{"formula": "La2NiO6Ti", "sg": "#14", "xc": "r2SCAN+U", "mean atoms-in-molecules (AIM) charge on La [e]": 2.16, "mean atoms-in-molecules (AIM) charge on Ni [e]": 1.33, "mean atoms-in-molecules (AIM) charge on Ti [e]": 2.34, "mean atoms-in-molecules (AIM) charge on O [e]": -1.33}
{"formula": "B7NiSc3", "sg": "#63", "xc": "r²SCAN", "mean atoms-in-molecules (AIM) charge on Sc [e]": 1.57, "mean atoms-in-molecules (AIM) charge on Ni [e]": 0.17, "mean atoms-in-molecules (AIM) charge on B [e]": -0.70}
{"formula": "Fe2Pd2Rh", "sg": "#12", "xc": "r²SCAN", "mean atoms-in-molecules (AIM) charge on Fe [e]": 0.66, "mean atoms-in-molecules (AIM) charge on Rh [e]": -0.41, "mean atoms-in-molecules (AIM) charge on Pd [e]": -0.46}
{"formula": "GaIrRuSc", "sg": "#216", "xc": "r²SCAN", "mean atoms-in-molecules (AIM) charge on Sc [e]": 1.56, "mean atoms-in-molecules (AIM) charge on Ru [e]": -0.68, "mean atoms-in-molecules (AIM) charge on Ir [e]": -1.37, "mean atoms-in-molecules (AIM) charge on Ga [e]": 0.49}
{"formula": "TiV", "sg": "P4/nmm", "xc": "r²SCAN", "mean atoms-in-molecules (AIM) charge on Ti [e]": 0.46, "mean atoms-in-molecules (AIM) charge on V [e]": -0.46}
{"formula": "Mn3Ga2Al", "sg": "Cmmm", "xc": "r²SCAN", "mean atoms-in-molecules (AIM) charge on Mn [e]": 0.09, "mean atoms-in-molecules (AIM) charge on Ga [e]": -0.53, "mean atoms-in-molecules (AIM) charge on Al [e]": 0.80}
{"formula": "Ce3N6W2", "sg": "#139", "xc": "r²SCAN", "mean atoms-in-molecules (AIM) charge on Ce [e]": 1.86, "mean atoms-in-molecules (AIM) charge on W [e]": 2.04, "mean atoms-in-molecules (AIM) charge on N [e]": -1.61}
{"formula": "Ba2In3MgPd4", "sg": "#115", "xc": "r²SCAN", "mean atoms-in-molecules (AIM) charge on Ba [e]": 1.27, "mean atoms-in-molecules (AIM) charge on Mg [e]": 1.39, "mean atoms-in-molecules (AIM) charge on Pd [e]": -1.13, "mean atoms-in-molecules (AIM) charge on In [e]": 0.19}
{"formula": "6H-perovskite Ba3Ir2O9Y", "xc": "r²SCAN", "mean atoms-in-molecules (AIM) charge on Ba [e]": 1.61, "mean atoms-in-molecules (AIM) charge on Y [e]": 2.19, "mean atoms-in-molecules (AIM) charge on Ir [e]": 1.82, "mean atoms-in-molecules (AIM) charge on O [e]": -1.18}
{"formula": "Pt4Rh7Ru", "sg": "#164", "xc": "r²SCAN", "mean atoms-in-molecules (AIM) charge on Ru [e]": 0.17, "mean atoms-in-molecules (AIM) charge on Rh [e]": 0.07, "mean atoms-in-molecules (AIM) charge on Pt [e]": -0.16}
{"formula": "FRhSe", "sg": "#156", "xc": "r2SCAN+rVV10", "mean atoms-in-molecules (AIM) charge on Rh [e]": 0.61, "mean atoms-in-molecules (AIM) charge on Se [e]": 0.11, "mean atoms-in-molecules (AIM) charge on F [e]": -0.72}
{"formula": "Ca2Ge2Pd3", "sg": "#51", "xc": "r²SCAN", "mean atoms-in-molecules (AIM) charge on Ca [e]": 1.42, "mean atoms-in-molecules (AIM) charge on Pd [e]": -0.67, "mean atoms-in-molecules (AIM) charge on Ge [e]": -0.41}
{"formula": "B2InNb4P", "sg": "#187", "xc": "r²SCAN", "mean atoms-in-molecules (AIM) charge on Nb [e]": 1.26, "mean atoms-in-molecules (AIM) charge on In [e]": -0.54, "mean atoms-in-molecules (AIM) charge on B [e]": -1.63, "mean atoms-in-molecules (AIM) charge on P [e]": -1.24}
{"formula": "Pt5SiZr", "sg": "#123", "xc": "r²SCAN", "mean atoms-in-molecules (AIM) charge on Zr [e]": 1.98, "mean atoms-in-molecules (AIM) charge on Pt [e]": -0.69, "mean atoms-in-molecules (AIM) charge on Si [e]": 1.47}
{"formula": "(NH4)3KCu2Cl8·4H2O", "sg": "#81", "xc": "r2SCAN+U+rVV10", "mean atoms-in-molecules (AIM) charge on K [e]": 0.87, "mean atoms-in-molecules (AIM) charge on Cu [e]": 1.18, "mean atoms-in-molecules (AIM) charge on O [e]": -1.23, "mean atoms-in-molecules (AIM) charge on N [e]": -1.15, "mean atoms-in-molecules (AIM) charge on H [e]": 0.54, "mean atoms-in-molecules (AIM) charge on Cl [e]": -0.71}
{"formula": "La4O4SSe2", "sg": "#38", "xc": "r²SCAN", "mean atoms-in-molecules (AIM) charge on La [e]": 2.06, "mean atoms-in-molecules (AIM) charge on O [e]": -1.36, "mean atoms-in-molecules (AIM) charge on Se [e]": -0.76, "mean atoms-in-molecules (AIM) charge on S [e]": -1.28}
{"formula": "Rb2PbNiF6", "sg": "Fm-3m", "xc": "r2SCAN+U", "mean atoms-in-molecules (AIM) charge on Rb [e]": 0.91, "mean atoms-in-molecules (AIM) charge on Pb [e]": 1.58, "mean atoms-in-molecules (AIM) charge on Ni [e]": 1.49, "mean atoms-in-molecules (AIM) charge on F [e]": -0.81}
{"formula": "NiPd3Zn", "sg": "#12", "xc": "r²SCAN", "mean atoms-in-molecules (AIM) charge on Ni [e]": 0.27, "mean atoms-in-molecules (AIM) charge on Pd [e]": -0.26, "mean atoms-in-molecules (AIM) charge on Zn [e]": 0.52}
{"formula": "Li6P4W", "sg": "#186", "xc": "r²SCAN", "mean atoms-in-molecules (AIM) charge on Li [e]": 0.88, "mean atoms-in-molecules (AIM) charge on W [e]": 0.95, "mean atoms-in-molecules (AIM) charge on P [e]": -1.55}
{"formula": "BiCsGeO4", "sg": "#11", "xc": "r²SCAN", "mean atoms-in-molecules (AIM) charge on Cs [e]": 0.89, "mean atoms-in-molecules (AIM) charge on Bi [e]": 1.92, "mean atoms-in-molecules (AIM) charge on Ge [e]": 2.38, "mean atoms-in-molecules (AIM) charge on O [e]": -1.30}
{"formula": "CuKO2", "sg": "#63", "xc": "r²SCAN", "mean atoms-in-molecules (AIM) charge on K [e]": 0.86, "mean atoms-in-molecules (AIM) charge on Cu [e]": 1.22, "mean atoms-in-molecules (AIM) charge on O [e]": -1.04}
{"formula": "Ca5SbSi2", "sg": "#140", "xc": "r²SCAN", "mean atoms-in-molecules (AIM) charge on Ca [e]": 1.31, "mean atoms-in-molecules (AIM) charge on Si [e]": -1.98, "mean atoms-in-molecules (AIM) charge on Sb [e]": -2.28}
{"formula": "La8Mg2Zn", "sg": "C2/m", "xc": "r²SCAN", "mean atoms-in-molecules (AIM) charge on La [e]": 0.34, "mean atoms-in-molecules (AIM) charge on Mg [e]": -0.62, "mean atoms-in-molecules (AIM) charge on Zn [e]": -1.50}
{"formula": "In5Th3", "sg": "#63", "xc": "r²SCAN", "mean atoms-in-molecules (AIM) charge on Th [e]": 1.39, "mean atoms-in-molecules (AIM) charge on In [e]": -0.83}
{"formula": "Ba2CdI2S2", "sg": "#139", "xc": "r2SCAN+rVV10", "mean atoms-in-molecules (AIM) charge on Ba [e]": 1.51, "mean atoms-in-molecules (AIM) charge on Cd [e]": 0.95, "mean atoms-in-molecules (AIM) charge on S [e]": -1.23, "mean atoms-in-molecules (AIM) charge on I [e]": -0.76}
{"formula": "As2Cu4Na", "sg": "#166", "xc": "r²SCAN", "mean atoms-in-molecules (AIM) charge on Na [e]": 0.85, "mean atoms-in-molecules (AIM) charge on Cu [e]": 0.14, "mean atoms-in-molecules (AIM) charge on As [e]": -0.70}
{"formula": "BNdPt3", "sg": "#99", "xc": "r²SCAN", "mean atoms-in-molecules (AIM) charge on Nd [e]": 1.77, "mean atoms-in-molecules (AIM) charge on Pt [e]": -0.70, "mean atoms-in-molecules (AIM) charge on B [e]": 0.33}
{"formula": "SrLaMg2", "sg": "P4/mmm", "xc": "r²SCAN", "mean atoms-in-molecules (AIM) charge on Sr [e]": 1.13, "mean atoms-in-molecules (AIM) charge on La [e]": 0.66, "mean atoms-in-molecules (AIM) charge on Mg [e]": -0.89}
{"formula": "Sr2MgRh4Bi3", "sg": "P-4m2", "xc": "r²SCAN", "mean atoms-in-molecules (AIM) charge on Sr [e]": 1.40, "mean atoms-in-molecules (AIM) charge on Mg [e]": 1.50, "mean atoms-in-molecules (AIM) charge on Rh [e]": -0.98, "mean atoms-in-molecules (AIM) charge on Bi [e]": -0.13}
{"formula": "MgP2", "sg": "P43212", "xc": "r²SCAN", "mean atoms-in-molecules (AIM) charge on Mg [e]": 1.61, "mean atoms-in-molecules (AIM) charge on P [e]": -0.80}
{"formula": "CoFePd2", "sg": "#8", "xc": "r²SCAN", "mean atoms-in-molecules (AIM) charge on Fe [e]": 0.60, "mean atoms-in-molecules (AIM) charge on Co [e]": 0.27, "mean atoms-in-molecules (AIM) charge on Pd [e]": -0.43}
{"formula": "Mo5Cr3", "sg": "Cmmm", "xc": "r²SCAN", "mean atoms-in-molecules (AIM) charge on Mo [e]": -0.13, "mean atoms-in-molecules (AIM) charge on Cr [e]": 0.22}